DFT results

Calculations on hexagonal lanthanum sesquioxide (+2% uniaxial strain along [11-20], other dimensions held) with GGA-PBEsol (remark: doubtful) yield a hole eff. mass (directional harmonic avg.) of 1.851 m_e. Calculations on CsSnF3 (cesium trifluorostannate) (space group No. 161) (on the lattice of CsPbF3) with r2SCAN meta-GGA yield a hole eff. mass (directional harmonic avg.) of 1.066 m_e. With AM05, we obtain for CaGa2Se2Te2 (space group No. 66) (+3.6% biaxial strain in the (001) plane) a hole eff. mass (directional harmonic avg.) of 0.581 m_e. With TASK, we obtain for C16H30Si2 (space group No. 2) (at 1 GPa) a hole eff. mass (directional harmonic avg.) of 2.517 m_e.